WC predicts that a freestanding sheet of PbO has a min. optical phonon freq. at Γ (imag. as negative) of 80.06 cm⁻¹.
r2SCAN gives LaZrNO₂ in Pmma (pressurized to 10 GPa) a cell volume per atom of 13.7 Å³/atom.